DFT results

Compound; Case; Theory; Remark; E⁰ vs. standard hydrogen electrode [V]
the aqueous half-reaction [AsO3(C6H5O2)]²⁻ + 2 H⁺ + 2 e⁻ ⇌ [AsO(C6H4O2)(OH)]²⁻ + H2O; ligand, in any protonation state: catecholate; ωB97M-V/SMD//B3LYP-D4 with 12 explicit outer waters; the method's mean absolute error on like measurements is 0.19 V; 0.34
aqueous half-reaction [As(HPO4)(OH)4]⁻ + 2 e⁻ ⇌ [AsO(PO4)(OH)]³⁻ + 2 H2O; ligand, in any protonation state: phosphate; r2SCAN-D4/SMD//B3LYP-D4 with no outer waters and a literature proton hydration energy; "the same calculation in ωB97M-V/SMD missed its lab check; the method's mean absolute error on like measurements is 0.26 V"; -0.29